Li2BaMgTe3 (space group C2/m)
functional: r2SCAN
net magnetic moment: 0.00 μB/atom

zirconium(IV) selenide (ZrSe₂) (space group No. 227)
functional: optB86b-vdW
net magnetic moment: 0.00 μB/atom

HfMo15C8 (space group P1)
functional: r2SCAN
net magnetic moment: 0.00 μB/atom

MoFeSn (space group No. 216)
functional: r2SCAN
net magnetic moment: 0.00 μB/atom

Ba₂Pt (space group No. 166)
functional: r2SCAN+rVV10
net magnetic moment: 0.00 μB/atom

ordered Zr₁.₅Ti₁.₅W₂Te₁.₅Se₆.₅S₂ (space group No. 143)
functional: r2SCAN
net magnetic moment: 0.00 μB/atom

Pr2TbTaN4 (space group C2/c)
functional: PBEsol
remark: 4f moments left out
net magnetic moment: 0.00 μB/atom

Mg4In2N (space group I41/amd)
functional: revTPSS
net magnetic moment: 0.00 μB/atom

Ta₃C₂As₂ (space group No. 166)
functional: r2SCAN
net magnetic moment: 0.00 μB/atom

LiAgO (space group I4/mmm)
functional: r2SCAN
net magnetic moment: 0.00 μB/atom

Na₃V₅O₁₄ (space group No. 1)
functional: r2SCAN
net magnetic moment: 0.00 μB/atom

rock-salt manganese monoxide
functional: r2SCAN
net magnetic moment: 0.00 μB/atom

In3Se4S (space group Cm)
functional: r2SCAN+rVV10
remark: the magnetic order is undecided
net magnetic moment: 0.12 μB/atom

ZrTiGe (space group No. 129)
functional: r2SCAN
net magnetic moment: 0.00 μB/atom

Be₄N₂HF (space group No. 121)
functional: r2SCAN+rVV10
net magnetic moment: 0.00 μB/atom

HfPd₄PtPb₂ (space group No. 139)
functional: r2SCAN
net magnetic moment: 0.00 μB/atom